## t-zirconia, Ru in an interstitial position (Ru_{i})
r²SCAN results
remark: this charge state isn't settled
distance from the Ru atom to its nearest neighbour, O (charge +6): 1.89 Å
distance from the Ru atom to its nearest neighbour, O (charge +4): 2.01 Å
distance from the Ru atom to its nearest neighbour, O (charge +2): 2.03 Å
distance from the Ru atom to its nearest neighbour, O (charge 0): 2.03 Å